hydroxylated monoclinic HfO2(-111) slab carrying 2.3 terminal OH groups, 2.3 bridging OH groups and 2.3 H2O molecules per square nanometer of surface, surface Hf atom (bonded to 6 O, and to O of the adsorbate; 2.0 Å below the adsorbate-free surface's top heavy atom) beside intact adsorbed H2O, θ = 0.76 nm⁻²
functional: HSE06 ΔSCF on r2SCAN+rVV10 geometries
remark: its lab check passed, but had no case like this; its calibration, in a metal, may not carry over; less sure for a transition metal in a compound
E_B(Hf 4f7/2) (adsorbate-free surface E_vac = 0, calibrated to one experimental line): 21.11 eV